Formula, Symmetry, Functional, Mean atomic volume [A^3/atom]
monoclinic InGaScAlO6, Cm, PBEsol, 11.8